Within r2SCAN molecular dynamics, one impact of a neutral 25 eV Ar atom on fluorinated monoclinic HfO2(-111), with 18.3 F per nm², after adding 3.1 HF per nm² (incident along the normal, aimed at a point 0.1 Å from the highest Hf atom, on a line that passes 0.82 Å from F 1.7 Å above the top and 0.10 Å from Hf at the top, slab at 0 K, at the moment of the greatest force on the projectile) (remark: one trajectory, not a mean) is found to have a force acting on the projectile of 23.0 eV/Å, a separation between the projectile and its nearest F neighbour of 1.64 Å and a projectile depth coordinate measured from the host's highest atom (positive into the solid) of -2.85 Å.